Computed values

r2SCAN+DMFT at 600 K with a fixed double counting, paramagnetic predicts that LaCoSb2 in No. 129 has a computed paramagnetic-phase band gap from dynamical mean-field theory of 0.0 eV, a DMFT instantaneous local magnetic moment of 1.508 Bohr magnetons and a long-time local moment from DMFT of 0.68 Bohr magnetons.
r2SCAN+DMFT at 600 K with a fixed double counting, paramagnetic predicts that Fe2Pt in I41/amd has a computed paramagnetic-phase band gap from dynamical mean-field theory of 0.0 eV, a maximum DMFT instantaneous local moment √⟨m_z²⟩ of 2.61 Bohr magnetons and a maximum single-axis long-lived local moment of the paramagnetic phase from DMFT of 2.20 Bohr magnetons.